DFT results

crystal	symmetry	system	functional	result
ZrIrGa₂	Cmcm, No. 63	(010) surface, 9.7-Å-thick slab	HSE12s	vacuum work function 3.82 eV
YScInN₃	Pmmn, No. 59	Sn_In center, 1 in every 8 substituted	r²SCAN	energy of substitution 1.29 eV